r2SCAN meta-GGA gives F in an interstitial position in B-Nb2O5 (remark: the spin is unsure; a lower state may be missing; the guest may have taken a host atom's site) a F site-projected magnetic moment inside the PAW augmentation sphere, defect charge +2 of 0.00 μ_B.